When La₄NiO₈ (Cmmm, No. 65) is calculated with r2SCAN+rVV10, the calculated band gap is 1.03 eV.